Simulation summary

We ran r²SCAN+rVV10//rev-vdW-DF2 on CH₃O adsorbed on (110)-oriented Mo precovered with ethylbenzene at 1.7 × 10¹⁴ molecules/cm² (1.75 nm² cell, PhEt: ethylbenzene) (remark: the same calculation in rev-vdW-DF2 missed its lab check on clean surfaces; the search may have missed a lower arrangement of the layer) and found that its E_form (ref. CH₄(g), H₂O(g), H₂(g)) is -0.34 eV.
We ran r²SCAN+rVV10 on W_4 cluster on hydroxylated α-Al₂O₃(0001) with 15.3 bridging OH groups per nm² (unreacted with the surface) (remark: this method missed its lab check; may include a change of the surface itself; rests on an intact structure that is metastable against reacting with the surface; the flat form isn't level) and found that its energy of the heaped or upright form less the flat-lying form is -0.92 eV.
We ran a collision-limit estimate on r²SCAN-D4//PBE0-D3(BJ) with Lindemann falloff on the gas-phase reaction CH3CHCCCH2 → CH2CCCH + CH3 (remark: not checked against measurements) and found that its log10 of the upper-bound first-order rate constant (s⁻¹) at 300 °C under 100 Pa of N₂ is -10.5.
When a Zn atom (bonded to 6 O at 2.05 to 2.42 Å) in amorphous phase of In-Ga-Zn-O with 3:1:2 cation stoichiometry (defect-free quenched configuration #6) is calculated with r2SCAN (remark: such values missed their lab check; a learned potential made the glass), the ⁶⁷Zn quadrupole coupling constant (C_Q) is 12.5 MHz and the asymmetry ηQ of the quadrupole coupling tensor is 0.44.